monoclinic Hf4Zr2In3N3 (hafnium zirconium indium nitride) (space group C2/c) was studied in DFT-r2SCAN, where its resistivity times mean free path along worst axis equals 20.4 ×10⁻¹⁶ Ω m².

tetragonal intermetallic Ta8Nb (space group I4/mmm) was studied in DFT-r2SCAN, where its electrons per atom (filled shells, Ta 5d) equals 4.0, its band centre from the Fermi level (filled shells, Ta 5d) equals -1.70 eV, its electrons per atom (filled shells, Nb 4d) equals 4.3 and its band centre from the Fermi level (filled shells, Nb 4d) equals -1.67 eV.

monoclinic AgVP2S6 (space group P2/c) was studied in r²SCAN+rVV10, where its shear modulus equals 14.8 GPa, its Young's modulus equals 38.3 GPa, its Poisson ratio equals 0.30, its density equals 3.35 g/cm³, its hydrostatic bulk modulus equals 25.7 GPa and its universal anisotropy index equals 3.2.

arsenolamprite (As) was studied in r²SCAN+rVV10, where its bulk modulus equals 32 GPa. In the lab, As (R-3m) shows a bulk modulus of 59 GPa.